Simulation summary

Within HSE06 on r2SCAN geometries, a Ga atom (neighbours O at 1.83, 1.85 and 1.87 Å; H at 1.61 Å; nearest metal Zn at 2.97 Å; 1.61 Å from the defect) at an O vacancy holding one H (charge -1; as H on metal; the missing O was bonded to 1 In, 1 Ga and 2 Zn; nearest metals Ga at 1.9 Å, Zn at 2.1 Å, In at 2.4 Å, Zn at 2.6 Å and In at 3.3 Å) in amorphous mixed oxide of indium, gallium and zinc in the atomic proportions 1:1:4 (remark: such values missed their lab check; a learned potential made the glass; it may ionize in a larger cell; metals trap two of the electrons, and in HSE06 such forms are almost never as stable as charge +1; the sign means little, as η is near 1) is found to have a ⁷¹Ga quadrupolar coupling constant C_Q of -7.5 MHz and an asymmetry parameter η of the electric field gradient tensor of 0.95.
A Ga atom (bonded to 4 O; to 5 O without the defect; 2.27 Å from the defect) at an O vacancy holding one H (charge +1; as H on metal; the missing O was bonded to 3 Ga; nearest metals Ga at 1.8 Å, Ga at 2.2 Å, Ga at 2.3 Å, Ga at 3.1 Å and Ga at 3.6 Å) in amorphous Ga2O3 was studied in HSE06 on r2SCAN geometries (remark: such values missed their lab check; a learned potential made the glass), where its ⁷¹Ga quadrupolar coupling constant C_Q equals 18.8 MHz.